First-principles data

Crystal, Case, Theory, Remark, k_B T² d ln k/dT for the reaction from the adsorbed state at 250 °C [eV], log10 of the prefactor of the reaction from the adsorbed state in s⁻¹ at 250 °C, log10(k/s⁻¹) from the adsorbed state at 250 °C
amorphous SiO₂ with 4.1 OH per 100 Å² of surface, "reaction O-H* + Ru(acac)2(CO)2 → O-Ru(acac)(CO)2* + Hacac (Ru(acac)2(CO)2 = bis(acetylacetonato)dicarbonylruthenium) at a full inhibitor layer of (dimethylamino)trimethylsilane (bound by SiMe3(NMe2) + H* → SiC3H9* + C2H7N; 2.8 per nm²), less one molecule per cell,, surface cell area 1.45 nm², p = 10 Pa", transition-state theory on r2SCAN+rVV10, "not checked against measurements; crowded by its periodic images; from a constrained structure, not a true saddle; one patch of a glass that a learned potential made; the slab has a lower form; the top may be a constrained point on the way into the layer; with estimated vibrations", 1.46, 11.0, -3.1